Simulation summary

## Cs2NaAsCl6 in Fm-3m
HSE06 results
calculated energy band gap: 3.94 eV

## La2CuPdO6 in R-3
HSE06 results
calculated energy band gap: 0.71 eV

## CsTlSbF5 in Cmcm
HSE06 results
calculated energy band gap: 5.36 eV

## Ti12AuSn3 in Pmmm
r²SCAN results
calculated energy band gap: 0.00 eV